Q: What does r2SCAN meta-GGA give for RbZn2(HPO4)(PO4) [P-1] (T = 300 K)?
A: The phonon frequency at 50% of cumulative κ_lat (grain size 100 nm) is 39 cm^-1 and the phonon frequency at 90% of cumulative κ_lat (grain size 100 nm) is 116 cm^-1.

Task: estimate the r2SCAN+rVV10 result for HfTiS4 [P2/m] (T = 300 K).
Answer: phonon frequency at 50% of cumulative κ_lat (grain size 100 nm) 59 cm^-1 and phonon frequency at 90% of cumulative κ_lat (grain size 100 nm) 166 cm^-1

Task: estimate the r2SCAN meta-GGA result for BaCaSi [Pnma] (T = 300 K).
Answer: phonon frequency at 50% of cumulative κ_lat (grain size 100 nm) 42 cm^-1 and phonon frequency at 90% of cumulative κ_lat (grain size 100 nm) 159 cm^-1

Task: estimate the r2SCAN meta-GGA result for betaII-Li3VO4 (T = 600 K).
Answer: phonon frequency at 50% of cumulative κ_lat (grain size 100 nm) 107 cm^-1 and phonon frequency at 90% of cumulative κ_lat (grain size 100 nm) 258 cm^-1